First-principles data

Calculations on the manganese titanium chloride MnTi3Cl8 [P-3m1] (temperature: 300) with Boltzmann equation in r2SCAN+U+rVV10 (remark: without scattering by spins) yield a mean lattice thermal conductivity in r2SCAN+U with dispersion forces at 300 K of 6.1 W/(m K), a lattice thermal conductivity in its worst direction at 300 K by the Boltzmann equation in r2SCAN+U of 0.93 W/(m K) and a ratio of the best direction's lattice thermal conductivity to the worst's at 300 K by the Boltzmann equation in r2SCAN+U of 9.38.

With Boltzmann equation in r2SCAN+U+rVV10, we obtain for the potassium cobalt oxide KCoO2 [Pbca] (temperature: 300) (remark: without scattering by spins) a mean lattice thermal conductivity in r2SCAN+U with dispersion forces at 300 K of 1.53 W/(m K).

Calculations on the lithium molybdenum fluoride LiMoF4 [P2_1/c] (temperature: 300) with Boltzmann equation in r2SCAN+U+rVV10 (remark: without scattering by spins) yield a mean lattice thermal conductivity in r2SCAN+U with dispersion forces at 300 K of 2.8 W/(m K), a lattice thermal conductivity in its worst direction at 300 K by the Boltzmann equation in r2SCAN+U of 2.13 W/(m K) and a ratio of the best direction's lattice thermal conductivity to the worst's at 300 K by the Boltzmann equation in r2SCAN+U of 1.64.